First-principles data

When tetragonal hafnium oxide HfO₂ (P4₂/nmc) is calculated with HSE06@PBE, the theoretical electronic band gap is 6.48 eV. In the lab, HfO2 (phase not stated) shows a band gap of 6.0 eV (gate oxide).